DFT results

Ga2Al2Se3S [P3m1, no. 156], at 1.5 gigapascals / PBE+D3(BJ) / lowest Γ-point phonon frequency excluding acoustic modes (imaginary reported as negative): 18.63 1/cm